First-principles data

When a surface Al atom (bonded to 4 O, and to Br of the adsorbate; 1.6 Å below the adsorbate-free surface's top heavy atom) beside reacted HBr (split into Br (on Al) and H (on O)) on hydroxylated α-Al2O3(0001) (5.1 terminal OH/nm², 5.1 bridging OH/nm²) (surface coverage 0.73 nm⁻²) is calculated with PBEsol ΔSCF on r2SCAN+rVV10 geometries (remark: its lab check passed, but had no case like this; other products may be lower), the core-level Al 2p3/2 binding-energy shift (relative to the substrate's own line) is 0.56 eV.